compound & case & theory & remark & result \\
\hline
bare Cu(111) & ordered monolayer of the carboxylic acid C12H24O2 (R-COOH → RCOO* + ½ H2, R = undecyl) & r²SCAN+rVV10 on rev-vdW-DF2 geometries & not checked against measurements; a small difference, which magnifies errors & energy change per molecule added on taking the packing density from 3.64 to 4.55 per nm² (negative if energy is released) -1.8 eV; energy change per molecule added on taking the packing density from 4.55 to 5.21 per nm² (negative if energy is released) -1.9 eV \\
non-crystalline HfO$_{2}$ with 6.7 surface OH groups per square nanometer & inhibitor layer of acetic acid (bound by AcOH + OH* → C2H3O2* + H2O), surface cell area 1.19 nm² & HSE06-D3(BJ)//r²SCAN+rVV10 & r2SCAN+rVV10 missed its lab check on layers' densities and losses; one patch of a glass that a learned potential made & reaction energy per additional molecule on increasing the coverage from 5 to 5.9 nm⁻² 0.11 eV; reaction energy per additional molecule on increasing the coverage from 5.9 to 6.7 nm⁻² 0.25 eV \\
non-crystalline Al$_{2}$O$_{3}$ with 7.2 surface OH groups per square nanometer & inhibitor layer of aniline (bound by aniline + OH* → C6H6N* + H2O), surface cell area 1.11 nm² & optB88-vdW//r²SCAN+rVV10 & r2SCAN+rVV10 missed its lab check on layers' densities and losses; one patch of a glass that a learned potential made; the slab has a lower form & reaction energy per additional molecule on increasing the coverage from 0 to 0.9 nm⁻² 0.05 eV; reaction energy per additional molecule on increasing the coverage from 0.9 to 1.8 nm⁻² 0.16 eV; reaction energy per additional molecule on increasing the coverage from 1.8 to 2.7 nm⁻² 0.02 eV; reaction energy per additional molecule on increasing the coverage from 2.7 to 3.6 nm⁻² 0.35 eV \\
bare W(110) slab & inhibitor layer of hexamethyldisilazane (bound by SiMe3(NHSiMe3) → Si2C6H18N* + ½ H2), surface cell area 1.48 nm² & RPBE//r²SCAN+rVV10 & r2SCAN+rVV10 missed its lab check on layers' densities and losses; a molecule has in effect broken & reaction energy per additional molecule on increasing the coverage from 1.3 to 2 nm⁻² 1.91 eV \\